Calculated properties

* Se₂S (space group C2), -3% biaxial strain in the (001) plane, other dimensions held: PBE+D3(BJ) (remark: without LO-TO splitting) highest Γ-point phonon frequency 302 cm⁻¹
* Al2PAs (space group R3m), -2.4% biaxial strain in the (0001) plane: DFT-PBEsol mean atomic volume 20.9 Å^3/atom
* PbH₄ (space group Cmcm): DFT (LDA) formation energy from the elements 0.04 eV per atom
* Mn₃Sb₄O₆F₆ (space group I4̄3m): PBE+U net magnetic moment μ 0.26 μB per atom
* GeSi₃ (space group R3m), +1.5% biaxial strain in the (0001) plane: DFT-HSE06 calculated E_gap 1.08 eV
* GaInBN₃ (space group Amm2): DFT-HSE06 calculated direct band gap 1.541 eV
* SrNbAsS₆ (space group P312): SevenNet-0 (machine-learned potential) (remark: without LO-TO splitting) highest Γ-point phonon frequency 340 cm⁻¹
* Hf₂NiCu (space group Amm2), +1.6% biaxial strain in the (010) plane: DFT-PBEsol (remark: doubtful: the average over energy may be far from the value at the Fermi level itself, and can even change the other way) average DOS within approximately ±0.2 eV of the Fermi level 0.979 states/eV per atom
* Ru₃Cu₂NiAl₆ (space group Cmmm), -1.2% uniaxial strain along [010]: DFT-r2SCAN mean atomic volume 12.9 Å^3/atom
* ScYAlN₃ (space group Imm2): SevenNet-l3i5 (machine-learned potential) (remark: without LO-TO splitting) highest Γ-point phonon frequency 627 cm⁻¹
* CdHgS2 (space group P3m1), P3m1 order with 33% unlike pairs: RPBE calculated E_gap 0.21 eV
* YSc2InN4 (space group I4/mmm): DFT-PBEsol a-axis lattice constant 4.637 Å, lattice parameter c 9.201 Å, volumetric mass density 5.869 g/cm³, mean NN distance 2.300 Å
* GaB₂N₂As (space group P3m1), at 2.5 GPa: DFT-PBEsol relative volume change -1.294 %
* HfZr₄NbN₆ (space group Cm), +3% biaxial strain in the (001) plane: DFT-r2SCAN longest Nb–X distance (X = first-shell neighbor) 2.331 Å, out-of-plane strain normal to (001) -1.688 %
* TaMoN₂ (space group C2/m): PET-MAD-S 1.6 (machine-learned potential) bulk elastic modulus 276 GPa
* wurtzite ZnO (space group P63mc): DFT-PBEsol electron effective mass 0.13 m₀; vs experiment: electron mass 0.28 m_e (density-of-states)